Simulation summary

When trigonal As3 Ga3 In1 Sb1 [P3m1, trigonal] is calculated with LDA, the Voigt–Reuss–Hill shear modulus is 34.05 GPa, the Young's modulus (Voigt–Reuss–Hill average) is 86.65 GPa, the elastic stiffness c11 is 110.5 GPa, the elastic stiffness c12 is 45.33 GPa, the elastic stiffness c13 is 30.56 GPa and the elastic stiffness c33 is 137.4 GPa.

When monoclinic Pd1 Pt1 Rb4 Se4 [C2/m, monoclinic] is calculated with PBEsol, the Voigt–Reuss–Hill shear modulus is 14.82 GPa, the Young's modulus (Voigt–Reuss–Hill average) is 38.21 GPa, the maximum zone-centre vibrational frequency of the computational cell is 236.2 cm-1, the E<sub>mix</sub> (ref. Rb<sub>2</sub>PdSe<sub>2</sub> and Rb<sub>2</sub>PtSe<sub>2</sub>, both Immm) is 1.569 meV per atom, the polycrystalline Poisson's ratio ν (Hill average) is 0.290 and the v<sub>L</sub> (polycrystal) is 2.998 km s⁻¹.